{"compound": "Ti2Te3", "space_group": "P-31c", "method": "r2SCAN+rVV10", "nearest-neighbour bond length d(Ti–Te) [Å]": 2.77}
{"compound": "Ca1 Mn3 O12 V4", "space_group": "C2/m, monoclinic", "method": "r2SCAN+U", "magnetization [T]": 1.09, "spin polarisation at the Fermi level [%]": 100}
{"compound": "MnPO4", "space_group": "Pnma", "method": "r2SCAN+U", "remark": "elastically unstable", "single-crystal elastic constant C44 [GPa]": -42.3, "single-crystal elastic constant C55 [GPa]": 63.3, "single-crystal elastic constant C66 [GPa]": 18.0}
{"compound": "indium monotelluride (InTe)", "space_group": "P4/m, tetragonal", "method": "r2SCAN+rVV10", "density of states at the Fermi level with spin-orbit coupling [per eV per atom]": 0.27}
{"compound": "In1 Na4 Pu3 S8", "space_group": "R-3m, rhombohedral", "method": "r2SCAN meta-GGA", "atomic volume [Å3/atom]": 23}
{"compound": "Ga4 Ni2 Zn1", "space_group": "R-3m, rhombohedral", "method": "r2SCAN meta-GGA", "L* value": 80, "a* (CIELAB colour)": 4, "b* (CIELAB color)": 1, "C*_ab": 4}
{"compound": "BaCuSn2S4", "space_group": "Cmcm", "method": "r2SCAN meta-GGA", "interband ε_2 at 0.5 eV": 7.8, "interband ε_2 at 0.75 eV": 8.4, "interband ε_2 at 1 eV": 5.0, "interband ε_2 at 1.25 eV": 5.0, "interband ε_2 at 1.5 eV": 3.4, "interband ε_2 at 2 eV": 2.8}
{"compound": "Eu1 Na5 Nb1 P4", "space_group": "Cc, monoclinic", "method": "r2SCAN+U", "average on-site plus induced spin moment μ_s per Eu [Bohr magnetons]": 6.98}
{"compound": "C5H7Br2ClN2O", "space_group": "P2_1/c, monoclinic", "method": "r2SCAN+rVV10 shifted to the HSE06 gap", "lowest photon energy with direct absorption coefficient α_dir ≥ 1 μm⁻¹ [eV]": 3.67, "calculated absorption onset energy minus bandgap [eV]": 0.31, "lowest photon energy with direct absorption coefficient α_dir ≥ 10 μm⁻¹ [eV]": 3.74, "direct absorption coefficient at 589 nm [per μm]": 0.00, "ideal solar conversion efficiency of a 0.5 micron thick PV cell without phonon-assisted absorption [%]": 1.0}
{"compound": "Ba4 Sn1 Te5", "space_group": "I4, tetragonal", "method": "r2SCAN+rVV10", "VB1–VB2 splitting [eV]": 0.13}
{"compound": "S8 Sc6 Zr1", "space_group": "Fm-3m, cubic", "method": "r2SCAN meta-GGA", "orbital-resolved DOS at E_F for Sc 3d (eV⁻¹ per Sc atom)": 0.75, "orbital-resolved DOS at E_F for Zr 4d (eV⁻¹ per Zr atom)": 1.63, "orbital-resolved DOS at E_F for S 3p (eV⁻¹ per S atom)": 0.074}
{"compound": "KCdAsF6", "space_group": "P312", "method": "r2SCAN meta-GGA", "valence-band hole effective mass within the ab plane [m_e]": 8.2}